DFT results

Formula; System; Functional; Remark; Result
amorphous indium gallium zinc oxide (In:Ga:Zn = 3:2:1 in atomic ratio) with interstitial hydrogen; independent structural model 2 with 174 atoms; r2SCAN + transition-state theory; "a learned potential made the glass; not checked against measurements"; ratio of the proton's diffusivity to the deuteron's (at 200 °C) 2.0
H interstitial in an amorphous In-Ge mixed oxide (In:Ge = 5:1 by moles of metal); independent structural model 1 with 155 atoms; r2SCAN + transition-state theory; "a learned potential made the glass; not checked against measurements"; "ratio of the proton's diffusivity to the deuteron's (at 100 °C) 1.7; ratio of the proton's diffusivity to the deuteron's (at 200 °C) 1.4; ratio of the proton's diffusivity to the deuteron's (at 300 °C) 1.3; ratio of the proton's diffusivity to the deuteron's (at 400 °C) 1.2"
hydrogen interstitial in melt-quenched amorphous InGaZnO4 (270 K/ps); independent structural model 7 with 168 atoms; r2SCAN + transition-state theory; "a learned potential made the glass; not checked against measurements"; "ratio of the proton's diffusivity to the deuteron's (at 100 °C) 3.3; ratio of the proton's diffusivity to the deuteron's (at 200 °C) 2.3; ratio of the proton's diffusivity to the deuteron's (at 300 °C) 1.8"